α-cristobalite SiO2(101) surface with 4.9 single silanol groups per nm², band of the O-H stretch of hydrogen-bonded OH bonded to Mo (one mode per cell) at the reacting site after the step O-MoOCl3* + H2O → O-MoOCl2(OH)* + HCl (earlier: MoOCl4 binds at O-H and loses Cl as HCl), A_cell = 1.6 nm² by DFT-PBEsol (remark: such values missed their lab check in r2SCAN+rVV10; the product may have lower forms) → ν̃_harm 2814 cm-1